| Compound | Case | Method | Remark | Result |
|---|---|---|---|---|
| amorphous SiO2 with 4.1 OH per nm² | reaction [C4H7O2]* + HfCl4 → Cl* + [C4H7O2]HfCl3 at a full inhibitor layer of butanoic acid (bound by nPrCOOH + OH* → C4H7O2* + H2O; 3.4 per nm²), less one molecule per cell,, 1.45 nm² cell, gas at 10 Pa | transition-state theory on HSE06-D3(BJ)//r2SCAN+rVV10 | not checked against measurements; a higher saddle may lie on the way; an unconfirmed saddle; one patch of a glass that a learned potential made; the separated products may be too high; the slab has a lower form; with estimated vibrations | log10 of net reaction events per site per second at 150 °C, disregarding competing reactions -9.6; log10 of net reaction events per site per second at 250 °C, disregarding competing reactions -5.3; log10 of net reaction events per site per second at 350 °C, disregarding competing reactions -2.4 |
| amorphous Al2O3 with 7.2 OH per nm² | reaction O-H* + MoCl5 → O-MoCl4* + HCl at a full inhibitor layer of iodoethane (bound by EtI + H* → C2H5* + HI; 4.5 per nm²), less one molecule per cell,, 1.11 nm² cell, gas at 10 Pa | transition-state theory on optB88-vdW//r2SCAN+rVV10 | not checked against measurements; one patch of a glass that a learned potential made; the slab has a lower form; with estimated vibrations | log10 of net reaction events per site per second at 250 °C, disregarding competing reactions 0.0; log10 of net reaction events per site per second at 400 °C, disregarding competing reactions -0.3; log10 of net reaction events per site per second at 550 °C, disregarding competing reactions -0.4 |